{"compound": "ordered YMo₀.₅W₀.₅As₃", "space_group": "#6", "method": "MACE-MPA-0 (machine-learned potential)", "volume [Å³/atom]": 30.3}
{"compound": "NaLi₂AgI₄", "space_group": "#121", "method": "PET-MAD-S 1.6+D3(BJ) (machine-learned potential)", "volume [Å³/atom]": 34.8}
{"compound": "ordered CsMg₀.₅Cd₀.₅As", "space_group": "#115", "method": "mBEEF", "volume [Å³/atom]": 32.4}
{"compound": "ordered ZnSe₀.₁₂₅Te₀.₈₇₅", "space_group": "#25", "method": "DFT-PBEsol", "volume [Å³/atom]": 27.2}